Calculated properties

langasite-type ZrGa₅La₃O₁₄; HSE06 with spin-orbit coupling where it matters, over all directions; electron effective mass 0.45 m_e
triclinic Pd₁₃Te₂ (space group P-1); r2SCAN; surface energy of the lowest termination of the easiest face 0.69 J/m²; work function of the lowest termination of the easiest face 4.52 eV